{"compound": "V_Si near the interface of Al₂O₃ on the 4H polytype of SiC, (0001) face", "system": "distance 5.9 Å into the 4H-SiC layer from interface 1, 4H-SiC Si-face (0001) / Al₂O₃, site with 4 bonds to C", "method": "HSE06", "remark": "one site in one model; this method missed its lab check", "C1̄3 Fermi contact hyperfine constant A_iso of the most spin-polarized atom, charge state -1 [MHz]": 42.8}